Calculated properties

Crystal; Space group; System; Method; Remark; Result
chalcocyanite (copper sulfate); -; (010) facet, outermost layer half a plane of Cu, subsurface O; r2SCAN; -; "filled surface states above valence top 0.18 eV; empty surface states below conduction bottom 0.54 eV; tensile surface stress averaged over directions 0.0 N/m"
rhombohedral Bi2TeS2; R3m, rhombohedral; tellurium-site vacancy (V_Te), in the growth that favours it most; r2SCAN+rVV10 with HSE06 band edges; further charges may be stable; "formation energy with Fermi level at valence band top (charge +2) -0.49 eV; formation energy with Fermi level at valence band top (charge +1) 0.43 eV; formation energy with Fermi level at valence band top (charge 0) 1.02 eV"